Computed values

When Rb2Ag2CdHgSe4 in C222 is calculated with r²SCAN, the electron effective mass m* is 0.16 m_0.

When Cu substituting for Ti in TiCr2 in Fd-3m (1 in 8) is calculated with r²SCAN, the unit cell dimension a is 6.783 angstrom, the average distance from the impurity site to the 16 nearest atoms is 2.838 angstrom and the relative change in volume per atom is -1.147 %.

We ran r2SCAN+D3(BJ) on the (110) face of ScTi$_4$In$_5$ in #123 (8.5 Å thick film) and found that its work function φ is 4.00 eV.

We ran GGA-PBEsol on the (100) face of CuIn$_2$PSe$_2$ in #119 (4.1 Å thick film) and found that its specific surface energy is 0.43 J m-2.

We ran vdW-DF3-opt1 on a (11-20) film of In4NP3 (about 10 Å thick) and found that its IP is 5.32 eV.

We ran GGA-PBEsol on a neutral native Eu interstitial in EuGaGe in #194 (36-atom supercell, referenced to the pure elements) and found that its E$_{form}$ is 0.88 eV.

When the neutral Ba vacancy (site 2 of 2) in Ba$_3$Hf$_2$MoO$_9$ in #164 (cell size N$_{atoms}$ = 30) is calculated with SCAN+rVV10, the DOS near E$_F$ (about ±0.4 eV) is 0.211 states/eV per atom, the electron spin polarization in an energy window around E$_F$ is 77.43 %, the M$_{tot}$ per cell is 1.997 μB and the maximum atom-resolved spin moment is 1.237 μB.

When Ge$_6$S$_3$SeTe$_2$ in #1 is calculated with DFT-LDA, the computed highest occupied to lowest unoccupied eigenvalue gap is 0.124 eV.

When the (101) face of tetragonal SrGaAlSe4 in P4/nbm, tetragonal (thickness t = 4.8 Å) is calculated with r²SCAN, the specific surface energy is 0.32 J m-2.

We ran GGA-PBEsol on the (10$\bar{1}$0) face of tin ditelluride in #164 (11.1 Å thick film) and found that its DOS near E$_F$ (about ±0.2 eV) is 0.804 states/eV per atom.

When a Mn-for-Fe substitution in Sr$_3$ZrFe$_2$O$_9$ in #164 (1-in-6 replacement) is calculated with r²SCAN, the DOS near E$_F$ (about ±0.4 eV) is 0.066 states/eV per atom, the electron spin polarization in an energy window around E$_F$ is 70.59 %, the M$_{tot}$ per cell is 23 μB and the maximum atom-resolved spin moment is 3.619 μB.

We ran PBEsol+DMFT on the (10-10) surface of ScNiSn in P-62m (6.2 Å film) and found that its maximum dynamically screened moment of a d shell in the paramagnetic state is 0.037 μB, its max. d-shell μ$_{inst}$ is 0.977 μB and its quasiparticle mass enhancement is 1.083.

We ran HSE12s on TiMoSi in #189 and found that its computed E$_{gap}$ is 0.00 eV.

We ran PET-OMAD-S (machine-learned potential) on Sn$_2$GeSi in #6 and found that its θ$_D$ from elastic constants is 241.7 K.

When Nb$_2$Sn$_2$Te$_5$SSe$_2$ in #8 is calculated with rev-vdW-DF2, the DOS near E$_F$ (about ±0.4 eV) is 0.409 states/eV per atom.

We ran GGA-PBEsol on a neutral B vacancy (site 1 of 2) in CaCr2B6 in Immm (27-atom cell) and found that its DOS near E$_F$ (about ±0.4 eV) is 0.403 states/eV per atom.

When the (100) face of Hg$_2$SnSiAs$_4$ in #82 (6.0 Å thick film) is calculated with HSE, the CBM depth below vacuum is 3.78 eV.

When CoCuAl in P21/m is calculated with HSE, the computed E$_{gap}$ is 0.00 eV.

When the (100) face of ZrFeNiSi$_2$ in #119 (7.4 Å thick film) is calculated with DFT-LDA, the work function φ is 4.67 eV.

When the (11$\bar{2}$0) face of Pt$_2$PdNi$_3$ in #156 (4.0 Å thick film) is calculated with HSE, the total magnetic moment per atom is 0.79 μ_B/atom.

When a neutral Sb antisite on the In site (site 5 of 6) in In$_6$GaSb$_7$ in #1 (cell size N$_{atoms}$ = 28) is calculated with TM, the computed highest occupied to lowest unoccupied eigenvalue gap is 0.000 eV.

When Y$_2$TaNb$_3$Ge$_4$ in #21 is calculated with SOGGA (remark: doubtful: it includes the strain energy of another functional's geometry), the enthalpy of formation is -0.66 eV/atom.

When S substituting for O (5-fold site) in Sr2ZrO4 in Pbam (1 in 16) is calculated with HISS, the computed max. energy gap near E$_F$ is 5.084 eV and the computed highest occupied to lowest unoccupied eigenvalue gap is 5.084 eV.

We ran r²SCAN on a Ga-for-Al substitution in Ti$_8$Al$_2$C$_3$N$_3$ in #164 (doped with 12.5% gallium) and found that its DOS near E$_F$ (about ±0.4 eV) is 0.312 states/eV per atom.

We ran r²SCAN on a Cu-for-Hg substitution in Hg$_2$Zn$_5$Se$_7$ in #44 (1-in-4 replacement) (remark: doubtful: the moment doesn't fit the electron count, so bands are partly filled on this k-mesh) and found that its M$_{tot}$ per cell is 0.664 μB and its maximum atom-resolved spin moment is 0.202 μB.

When a Pb-for-Sb substitution in YSbS$_3$ in #11 (1-in-6 replacement) is calculated with r²SCAN, the unit cell dimension a is 7.559 angstrom, the b is 4.044 angstrom, the unit-cell parameter c is 7.725 angstrom, the average distance from the impurity site to the 3 nearest atoms is 2.791 angstrom and the relative change in volume per atom is 1.029 %.

We ran r²SCAN on Sc6Ni3PtCu6 in P-6 and found that its density is 6.637 g cm⁻³, its mean nearest-neighbor separation is 2.578 angstrom, its unit cell dimension a is 6.524 angstrom, its unit-cell parameter c is 6.937 angstrom, its mean bond length at the Ni site for 9-fold coordination is 2.614 angstrom and its mean bond length at the Pt site for 9-fold coordination is 2.680 angstrom.

When the neutral Sn vacancy (site 1 of 3) in ZrSn$_3$S$_7$Te in #156 (cell size N$_{atoms}$ = 36) is calculated with r2SCAN+D3(BJ), the mean radial shift ⟨Δr⟩ of the defect's first neighbours (negative if inward) is -0.054 angstrom and the maximum displacement of a host atom from its unrelaxed position is 0.905 angstrom.

We ran r²SCAN on a neutral Rb vacancy in Rb2NaP in P63/mmc (32-atom cell, from the pure elements) and found that its E$_{form}$ is 1.04 eV.

We ran PBEsol+DMFT on the (001) face of Ta$_2$NiSi$_2$ in #12 (8.0 Å thick film) and found that its maximum dynamically screened moment of a d shell in the paramagnetic state is 0.022 μB, its max. d-shell μ$_{inst}$ is 0.983 μB and its quasiparticle mass enhancement is 1.037.

We ran r²SCAN on strontium carbonate in #40 (remark: doubtful) and found that its direction-averaged hole mass m$_h$ (harmonic mean) is 3.917 m_0.

When a sheet of TaSeTe in P3m1 (4 layers) is calculated with HSE06+D3(BJ), the DOS near E$_F$ (about ±0.2 eV) is 0.535 states/eV per atom.